crystal & space group & case & theory & result & experimental value \\
\hline
Ta2O5 & Pmmn & - & DD-r²SCANH & calculated width of the largest electronic gap close to E_F 4.546 eV; calculated occupied-unoccupied gap 4.546 eV & Ta2O5 (phase not stated): band gap 3.9 eV \\
tetragonal TiNbV & P4/nmm & neutral O in an interstitial position (Oᵢ), 24-atom cell & TASK & DOS within ~0.4 eV of E_F 1.165 states/eV per atom & - \\